DFT results

* ordered MgHf<sub>0.5</sub>Ti<sub>0.5</sub>N<sub>2</sub> (space group P2/m), [001] axis strained uniaxially by +1%: B3PW91 theoretical smallest direct gap 2.019 eV
* SiO2 (space group C2221), at 4 GPa: r2SCAN longest distance from O to its first shell of neighbours 1.615 Å, change in volume -13.48 %
* ZrTi<sub>2</sub>Te<sub>6</sub> (space group P-31m): optB88-vdW density of states within about 0.2 eV of the Fermi level 0.487 states/eV per atom
* MgGa2GeN4 (space group I-42m): LDA hole mass (harmonic mean over directions) 0.498 m_e
* Ga<sub>2</sub>AlN<sub>2</sub>As (space group Imm2): SevenNet-0 (machine-learned potential) (remark: without LO-TO splitting) top optical phonon 504 cm-1
* ordered Mg<sub>0.4</sub>Zn<sub>0.6</sub>S<sub>0.6</sub>Te<sub>0.4</sub> (space group R3m): r2SCAN theoretical band gap 0.8 eV
* CdInGaTe<sub>2</sub>S<sub>2</sub> (space group P1), at the lattice parameters of ZnInGaTe<sub>2</sub>S<sub>2</sub>: PBE0 theoretical smallest direct gap 2.517 eV
* ZrNiCuAl (space group F-43m): r2SCAN density of states within about 0.2 eV of the Fermi level 0.419 states/eV per atom, mean Fermi velocity 3.889 10⁵ m/s, Drude plasma energy (mean over directions) 3.459 eV, resistivity times mean free path, ρλ (mean over directions) 17.51 10⁻¹⁶ Ω m²
* MnGa<sub>2</sub> (space group P4/mmm): WC net moment 0.5 μB/atom
* Mg<sub>3</sub>Sc<sub>4</sub>Hf (space group P4/mmm): LDA density of states within about 0.2 eV of the Fermi level 1.239 states/eV per atom
* SrCaPt<sub>2</sub>Ga (space group Imm2), (010) plane strained biaxially by -1.5%: PBEsol (remark: without LO-TO splitting) top optical phonon 225 cm-1
* aluminum phosphate (AlPO<sub>4</sub>) (space group P2<sub>1</sub>), (001) plane strained biaxially by -2.4%: HSE06 theoretical band gap 7.4 eV; vs experimental value: unstrained AlPO4 (phase not stated): optical gap 8.1 eV
* Co2RhNi3Mg6 (space group Immm), -2% biaxial strain in the (001) plane: HSE06 density of states within about 0.4 eV of the Fermi level 0.353 states/eV per atom, energy relative to the unstrained cell 7.621 meV/atom, mean in-plane stress, positive in tension -4.887 GPa
* AgAlSeS (space group I2<sub>1</sub>2<sub>1</sub>2<sub>1</sub>): r2SCAN density 4.484 g/cm³, mean distance to the nearest neighbour 2.370 Å, lattice constant a 5.757 Å, lattice constant b 5.953 Å, lattice constant c 10.63 Å, mean distance from Se to its 4 nearest neighbours 2.528 Å
* Ag<sub>4</sub>TiTe<sub>2</sub>S<sub>2</sub> (space group C2): r2SCAN volume 26 Å³/atom
* YHfNb<sub>2</sub>Ge<sub>2</sub> (space group P4mm): PBEsol volume 19 Å³/atom